First-principles data

Formula & Space group & Case & Theory & Remark & Result \\
\hline
Ni2FeMgC & No. 123 & -0.5% uniaxial deformation along [100] & MACE-MPA-0 (machine-learned potential) & - & volume per atom 11.1 A^3/atom \\
Mo2BaO4 & No. 63 & - & r²SCAN+D3(BJ) & - & density of states N(E) averaged over approximately EF ± 0.4 eV 0.290 states/eV per atom \\
B2CS & No. 122 & - & RPA@r²SCAN & - & ΔEf -0.33 eV/atom \\
Sn3TiS3Se5 & No. 156 & +1.6% axial strain along [1-100] at fixed cross-section & PET-MAD-S 1.6+D3(BJ) (machine-learned potential) & without LO-TO splitting & ω_max(Γ) 335 1/cm \\